Simulation summary

MS-PBEl gives HfMo2C2 (R-3m, #166) a D(E) averaged from about 0.2 eV below to about 0.2 eV above E_F of 0.519 states/eV per atom.
r²SCAN+D3(BJ) predicts that SrSb4O6Br2 (I4/mmm) (+1.5% biaxial strain in the (001) plane) has a total energy per atom referenced to zero strain of 4.747 meV/atom and a mean biaxial stress (tension positive) of 2.826 GPa.
DFT-PBEsol gives ordered HgS0.2Te0.8 (Imm2, #44) a density ρ of 7.873 g/cm3, a mean distance to the closest neighbouring atom of 2.707 angstrom, a lattice parameter a of 4.531 angstrom, a unit-cell parameter b of 22.64 angstrom, a unit cell dimension c of 6.354 angstrom and an avg. NN distance at the Hg site (4 neighbors) of 2.771 angstrom.
PET-OMat-S+D3(BJ) (machine-learned potential) predicts that Y3Sc2Ga2N7 (I4/mmm, #139) has a formation energy from the elements of -1.36 eV per atom.
PBEsol+DMFT predicts that CrCd3Te4 (P-43m, #215) (on the lattice of CrCu3Te4) has a largest persistent d-electron local moment in the paramagnet of 4.488 Bohr magnetons and an instantaneous d-shell moment (maximum over sites) of 4.549 Bohr magnetons.
SevenNet-l3i5 (machine-learned potential) gives TaMoSi3C5 (R3m, #160) a minimum optical phonon frequency ω_min at the Γ point (imaginary modes negative) of 56.07 cm⁻¹.
MS-PBEl gives Zr4Pd3Au (Pm, #6) (remark: doubtful: it includes the strain energy of another functional's geometry) a formation energy from the elements of -0.71 eV per atom.
DFT-PBEsol predicts that Ti6IrCo (I4/mmm, #139) (+4.5% shear strain between [110] and [001]) has a D(E) averaged from about 0.2 eV below to about 0.2 eV above E_F of 1.218 states/eV per atom, a degree of spin polarisation around E_F of -1.08 %, a maximum spin magnetic moment on a single atom of 0.667 Bohr magnetons, a total energy per atom referenced to zero strain of 8.649 meV/atom and a σ_shear of 4.071 GPa.